* Br2IK [R-3m, no. 166]: r²SCAN calculated band gap 2.06 eV
* In3Mg4 [P63/m, no. 176], (0001) slab, 10.6 Å film: GGA-PBEsol calculated band gap 0.00 eV
* Ag2CuInS4 [I-4, no. 82], (1 0 0) slab, 5.6 Å film: r²SCAN calculated band gap 1.17 eV
* Co5Ta [Cmmm, no. 65]: r²SCAN calculated band gap 0.00 eV
* As2MgO6 [P-31m, no. 162], (11-20) slab, 4.8 Å film: HSE calculated band gap 3.98 eV
* Al4PtSi [R-3m, no. 166], (10-10) slab, 7.3 Å film: HSE calculated band gap 0.00 eV
* AlFe5Mn2 [I4/mmm, no. 139], (1 0 0) slab, 3.9 Å film: PBEsol+SOC (remark: doubtful) calculated band gap 0.00 eV
* Pt3S5Se [Cm, no. 8], 2D form, 2 layers: N12-SX calculated band gap 1.94 eV